Simulation summary

r2SCAN predicts that a Ga atom (bonded to 4 O at 1.79 to 1.89 Å) in amorphous In-Ga-O with In:Ga = 2:1 (defect-free, quenched sample 3) (remark: such values missed their lab check; a learned potential made the glass) has a gallium-71 quadrupolar coupling C_Q of -22.5 MHz and an asymmetry parameter η of the electric field gradient tensor of 0.47. r2SCAN predicts that Gd-doped antipolar orthorhombic Pbca HfO2 with 6.25% Gd on the cation sites and 1.56% charge-compensating O vacancies on the O sites (clamped to the polar phase's (001) plane at +2% biaxial strain, in its own lowest orientation, one quasi-random Hf30Gd2O63 cell) (remark: not checked against measurements) has a shortest axis of the pseudocubic unit cell of 4.969 Å, an intermediate pseudocubic lattice constant of 5.150 Å and a longest pseudocubic axis of 5.372 Å. PBEsol on HSE06 geometries predicts that a hydrogen interstitial paired with an oxygen vacancy in zircon-type ZrSiO4 (charge -2, spin 1/2, about C1 symmetry, nucleus: Zr with 1 H at 1.87 Å and 6 O at 2.23 to 2.66 Å, with the most spin) (remark: hardly checked against measurements for such a metal; much of the isotropic part may be the PAW potential's error; the isotropic part is numerically unsure by about 3 MHz; the orbital term is left out, and may be large; the isotropic part lacks core polarization) has an a_iso(⁹¹Zr) of 49.1 MHz. optB86b-vdW on r²SCAN geometries predicts that Na in solid solution in cubic TiC (space group No. 225) (rich limits set by the pure elements or spontaneous vacancies, ignoring other compounds) (remark: not checked against measurements) has a Q_int (equilibrium, Ti-rich, from the most stable site) of 3.77 eV and a Q_int (equilibrium, C-rich, from the most stable site) of 4.63 eV. TASK on r²SCAN geometries predicts that GaAlAs2 (P-4m2) with a substitutional C concentration of 3.4×10²⁰/cm³ (3.12% of Al lattice sites) (ordered alloy, periodic array of neutral dopants, at the undoped r2SCAN lattice, no spin-orbit coupling) (remark: not checked against measurements) has a Γ-valley energy relative to the conduction band minimum in the undoped host of 0.161 eV, a Gamma-valley energy shift with respect to the CB edge due to doping of 0.094 eV, an energy of the conduction valley at 0.94 along Γ→M above the CBM, undoped host of 0.354 eV and a doping-induced change in the energy of the electron valley at 0.94 along the Γ→M line above the conduction band edge of 0.019 eV. ωB97X-D3(BJ) predicts that the reactant complex (RC) for the insertion reaction TaCl5 + GeH2 → Ta(GeH2Cl)Cl4 in the gas phase (singlet) has a Ta–Cl distance (bond broken in the reaction) of 2.48 Å, a Mayer bond order for the tantalum–chlorine bond that undergoes cleavage in the reaction of 0.65, a Ta-Ge bond distance (bond that forms during the reaction) of 3.20 Å, a Ta-Ge Mayer bond order (bond formed by the reaction) of 0.23, a Ge-Cl bond distance (bond that forms during the reaction) of 2.41 Å and a Ge-Cl Mayer bond order (bond formed by the reaction) of 0.54. r²SCAN on r²SCAN+rVV10 geometries gives an N atom (bonded to 2 C and In, and to Ga of the surface; one of 2 alike) of intact adsorbed In(NMe2)3 on amorphous InGaZnO4 with 6.9 OH per nm² (coverage 0.86 per nm²) (remark: one small patch, and a learned potential made the glass; the surface is metastable, as it has a lower form) an initial-state Bader charge of N (no core hole) of -1.26 e, a final-state partial charge on N from Bader analysis, including the charge of the core hole of -1.20 e and a Bader electron gain ΔN of the adsorbate in response to core ionization (overestimates the transferred charge) of 0.25. r²SCAN+rVV10//rev-vdW-DF2 gives TiF adsorbed on Al-terminated γ-TiAl(110) precovered with 17.5 Al per nm² (1.37 nm² cell) (remark: the same calculation in rev-vdW-DF2 missed its lab check on clean surfaces; the energy of spin polarization is rev-vdW-DF2's; the slab's lower magnetic state isn't used) a change in adsorption energy relative to the clean surface (positive = weaker binding) of -0.07 eV. r2SCAN predicts that a vacant O site near the interface of SiO2 on both polar faces of Al0.25Ga0.75N (1.4 Å into the amorphous SiO2 from interface 2, the N face, (000-1), of Al0.25Ga0.75N against SiO2, at a site bonded to 2 Si) (remark: one site in one model; a metastable level in HSE06; the same calculation in HSE06 missed its lab check) has a +1/0 trap level above the Al0.25Ga0.75N valence band edge of 0.86 eV. ωB97X-D3(BJ) predicts that the transition state of the gas-phase protolysis Pt(CH3)(NH2)(cod) + NH3 → Pt(NH2)2(cod) + CH4 (singlet path; cod: 1,5-cyclooctadiene) has a bond-breaking Pt···C distance of 2.55 Å, a Pt-C Mayer bond order (breaking bond) of 0.44, a bond-breaking H···N distance of 1.26 Å, a H-N Mayer bond order (breaking bond) of 0.44, a forming Pt–N bond length of 2.17 Å and a Mayer bond order of the forming Pt-N bond of 0.51. r²SCAN-D4/SMD//B3LYP-D4 gives the reaction in water of the HF2⁻ anion with the silicon nitride model compound Si(NH2)3-NH2 to break the Si–N bond (4 further explicit waters, etchant at 1 mol/L, associative path) (remark: this method missed its lab check; ωB97M-V's Si-N barriers are far below those from measured etch rates) an activation free energy at 25 °C (largest rise from the reactants or any earlier minimum) of 26.2 kJ/mol and a base-10 logarithm of the per-bond Eyring rate in s⁻¹ at 25 °C and an etchant concentration of 1 mol L⁻¹ of 8.2. ωB97M-V/SMD//B3LYP-D4 gives Ge–Ge bond oxidation in GeH2(GeH3)-GeH3 (a germanium cluster model) by Br2 in aqueous solution (3 further explicit waters, etchant at 1 mol/L, one-step oxidation) (remark: this method missed its lab check) an electronic energy of the reactant complex relative to the isolated reactants of -1.3 kJ/mol, an electronic energy of the transition state relative to the separated reactants (2 Ge-Br bonds form, Ge-Ge breaks and Br-Br breaks) of 48.3 kJ/mol and a ΔE_elec of the product complex vs. separated reactants of -263.3 kJ/mol. r2SCAN gives substitutional sulfur paired with substitutional platinum in diamond cubic Si (net spin 1 μB at charge +1 and 2 μB at charge 0) (remark: the spin is unsure) a configuration-coordinate difference ΔQ between the q = +1 and q = 0 equilibrium geometries of 1.33 amu^½ Å and a ΔR_max between charge states +1 and 0 of 0.09 Å. r²SCAN+rVV10//rev-vdW-DF2 predicts that the reaction Si2H6* → 2 SiH3* on Ru(0001) precovered with 1.9 acac per nm² (1.59 nm² cell, acac: acetylacetonate) (remark: not checked against measurements; an adsorbate has partly split; it may split as it lands; a bond is so stretched that an adsorbate may be little more than its pieces) has a reaction energy with each species adsorbed separately of -0.23 eV. HSE06 predicts that a gallium vacancy paired with a sulfur substitutional on oxygen in monoclinic Ga2O3 (on the Ga site with 4 O neighbours at a mean 1.84 Å and the O site with 3 Ga neighbours at a mean 1.87 Å, net spin 0 μB at charge +1 and 1 μB at charge 0) (remark: one charge is never the lowest (negative U); the same atoms are lower as another defect; it has rearranged away from the named sites; the host also self-traps holes; such energies were too low in their lab check) has an Eem for hole capture at q = 0 (vertical, if radiative) of 1.08 eV. HSE06 gives Cu on Al's site in Ga7AlAs8 (space group F-43m) (an ordered alloy) (remark: spin-orbit coupling matters here, and is left out; may be too deep; less sure for a partly filled d or f shell; this method missed its lab check) a (0/1-) defect level above the top of the valence band of 0.19 eV, a (0/1-) defect level below the bottom of the conduction band of 1.30 eV, a (1-/2-) defect level above the top of the valence band of 0.68 eV and a (1-/2-) defect level below the bottom of the conduction band of 0.80 eV.